Computed values

Compound, Space group, Case, Theory, Remark, Result
Zn atom dissolved interstitially in amorphous La2Si2O7, -, E_F at midgap, DD-PBE0 on r²SCAN geometries, not checked against measurements; a learned potential made the glass, preferred charge state 2 e
AlN, P63mc, "interstitial H at the threading mixed (a+c) dislocation, Burgers vector 1/3⟨11-23⟩, line along [0001], glide plane (1-100), lowest core structure found, one defect per 10.0 Å of line", HSE06 on r²SCAN geometries, not checked against measurements, "lowest-formation-energy charge state in the dislocation core, E_F at midgap 1 e; equilibrium charge state q in the bulk for E_F = E_VBM + E_g/2 1 e; ε(+1/-1) − E_VBM,bulk at the core 3.29 eV; ε(-1/-2) − E_VBM,bulk at the core 4.10 eV; ε(-2/-3) − E_VBM,bulk at the core 4.11 eV; ε(+1/-1) − E_VBM in the bulk 3.23 eV"
CdTe, F-43m, "Na on Cd's site at the Cd core of the Frank partial of interstitial type, Burgers vector 1/3⟨111⟩, line along ⟨110⟩, fault plane (111), lowest core structure found, one defect per 18.5 Å of line", HSE06 on r²SCAN geometries, not checked against measurements, "stable q (core site, E_F 65% of the way from VBM to CBM) 1 e; most stable charge state in the bulk with the Fermi level 65% of the way up the gap -1 e"